Simulation summary

## AlN, nearest-neighbor Li_{Al}–O_{N} pair, charge +1, spin 1, about Cs symmetry, nucleus: Al with 4 N at 1.87 to 1.89 Å, 1.89 Å from the atom with the most spin, mean of 2 alike, the higher in isotropic coupling's size of 2 such
r2SCAN on HSE06 geometries results
remark: the isotropic part lacks core polarization
isotropic component of the aluminum-27 hyperfine interaction: -13.0 MHz
²⁷Al anisotropic hyperfine constant b (A∥ = a + 2b): 0.33 MHz